compound; case; method; remark; result
adatom of boron on the (111)-oriented molybdenum surface; 1.9 B atoms/nm², most stable site; rev-vdW-DF2; -; "frequency ν of the softest of the three localized B modes with the host held fixed 114 cm-1; second lowest of the three B normal-mode frequencies in a rigid host 125 cm-1; B local vibrational mode (LVM) frequency, highest of three, host frozen 530 cm-1"
atomic B on the Si/Ti-terminated Ti5Si3(0001) surface; 2.1 B atoms/nm², most stable site; rev-vdW-DF2; -; "frequency ν of the softest of the three localized B modes with the host held fixed 400 cm-1; second lowest of the three B normal-mode frequencies in a rigid host 473 cm-1; B local vibrational mode (LVM) frequency, highest of three, host frozen 609 cm-1"
excess boron atom in a-Ti42Si8N50; in one cell, at the most stable site, with nearby atoms Si 1.91, Si 1.98, Ti 2.16, Ti 2.28, Ti 2.34, Ti 2.35 Å away; DFT-r2SCAN; a learned potential made the glass; "frequency of the lowest of three localized B vibrations with the host held fixed 497 cm-1; middle of the three B normal-mode frequencies in a rigid host 651 cm-1; ν_max of the three B modes (host fixed) 800 cm-1"
excess boron atom in a-Ti37Al27C36; in one cell, at the most stable site, with nearby atoms C 1.55, C 1.63, Ti 2.19, Al 2.32, Al 2.33, Ti 2.33, Ti 2.48 Å away; DFT-r2SCAN; a learned potential made the glass; "frequency of the lowest of three localized B vibrations with the host held fixed 374 cm-1; middle of the three B normal-mode frequencies in a rigid host 581 cm-1; ν_max of the three B modes (host fixed) 851 cm-1"
excess boron atom in a-WN; in one cell, at the most stable site, with nearby atoms N 1.45, N 1.47, W 2.34, W 2.35, W 2.35, W 2.68, W 2.71 Å away; DFT-r2SCAN; "a most stable site has a host atom moved to another place, and a lower one may have been missed; a learned potential made the glass"; "frequency of the lowest of three localized B vibrations with the host held fixed 440 cm-1; middle of the three B normal-mode frequencies in a rigid host 665 cm-1; ν_max of the three B modes (host fixed) 971 cm-1"
the transition state for diffusion of B into the N-terminated ε-TaN(10-11) surface; 1.2 B atoms/nm², between its most stable site up to 2.15 Å deep and that 2.15 to 4.3 Å deep; rev-vdW-DF2; "rough, as the saddle is mainly a motion of other atoms; the saddle leads to a state with a displaced host atom"; "B vib. freq. (fixed host, lower of 2 modes ⊥ to path) 728 cm-1; B vibrational frequency (higher of two transverse modes, frozen lattice) 904 cm-1"